DFT results

Q: What does PET-OMat-S (machine-learned potential) give for the (10-10) surface of MgCd2O3 (P-3m1) (11.2 Å film)?
A: The γ_surf is 1.62 J/m².

Task: estimate the PBEsol result for a neutral Cl-site vacancy (V_Cl) (21-fold site) in Ba2BiSbO4Cl2 (Amm2) (30-atom cell).
Answer: total spin magnetic moment of the cell 1.001 Bohr magnetons and maximum atom-resolved spin moment 0.039 Bohr magnetons